First-principles data

| compound | space group | system | theory | work function [eV] |
|---|---|---|---|---|
| tetragonal NbP(103) surface | I4₁md, tetragonal | top layer P, then NbP | DFT (r2SCAN) | 4.9 |
| Y3HfAs4 | Cmmm | (110) surface, ending in half a plane of Y over 2 As | DFT (r2SCAN) | 2.6 |
| tetragonal CoSc₂(110) surface | I4/mcm, tetragonal | top layer 2 Sc, then Sc | DFT (r2SCAN) | 3.5 |
| ZrCuGa | P63/mmc | (10-12) surface, ending in CuGa over 2 Zr | DFT (r2SCAN) | 3.9 |
| tetragonal B₂Rh₅Sc₃(100) surface | P4/mbm, tetragonal | top layer Sc, then Rh | DFT (r2SCAN) | 4.1 |
| rhombohedral Ga₃MnNi₄(10-11) surface | R-3m, rhombohedral | top layer Ni, then Ga, Ni, Ga, Ni and Ga | DFT (r2SCAN) | 4.5 |
| Cr3Ge | Pm-3n | (110) surface, ending in half a plane of Cr over Ge | DFT (r2SCAN) | 4.3 |
| cubic IrNdSi(110) surface | P2₁3, cubic | top layer 2 Nd, then IrNdSi | DFT (r2SCAN) | 2.5 |